According to PBE+U, Rb4Mn3CuF12 (rubidium manganese copper fluoride) (space group No. 38) has a maximum site-projected spin moment of 4.670 μB.